First-principles data

film of RuAl (110) on SrF2 (110) (fluorite structure)
functional: r2SCAN+rVV10 with HSE06 band edges
electron barrier: 3.40 eV

GaAs (100) covered by Li
functional: r2SCAN with HSE06 band edges
remark: this method failed a lab check: a barrier's change between two contacts on one III–V crystal; this method failed a lab check: a barrier's change between two nitrides or other such compounds on Si or Ge
electron barrier: 0.000900 eV
hole barrier: 1.22 eV

Mg (10-10) (P6_3/mmc)/GdVO4 (110) (I4_1/amd) Schottky contact
functional: r2SCAN+rVV10 with HSE06 band edges
remark: this method failed a lab check: a barrier's change between two metals on one substrate; 4f levels left out
electron barrier: 0.358 eV
hole barrier: 4.10 eV

I4/mmm In(101) on R-3m Al4C3(0001), fit 2
functional: r2SCAN+rVV10 with HSE06 band edges
remark: this method failed a lab check: a barrier's change between two metals on one substrate
electron barrier: 0.472 eV
hole barrier: 1.67 eV